Simulation summary

Cd3Hg2SeTe4 (space group Imm2), (100) surface, 6.8 Å film
functional: HSE06
calculated band gap: 1.71 eV

CsTiO6I (space group P312), (11-20) surface, 5.2 Å film
functional: HSE06
calculated band gap: 4.15 eV